First-principles data

| formula | case | theory | remark | core-level In 3d binding-energy shift (relative to its element's mean in the defect-free film) [eV] |
|---|---|---|---|---|
| InGaZnO4 with an amorphous structure | In atom (neighbours O at 2.11, 2.17, 2.20, 2.25 and 2.30 Å; H at 1.92 Å; nearest metal Ga at 3.11 Å; 1.92 Å from the defect) at an O vacancy holding one H (charge +1; as H on metal; the missing O was bonded to 3 In and 1 Ga; nearest metals In at 2.2 Å, Ga at 2.3 Å, In at 2.3 Å, In at 2.7 Å and Ga at 3.6 Å) | HSE06 ΔSCF on r²SCAN geometries | not checked against measurements; a learned potential made the glass; without the cell's charged background, about 0.2 eV higher per unit of positive charge | -0.11 |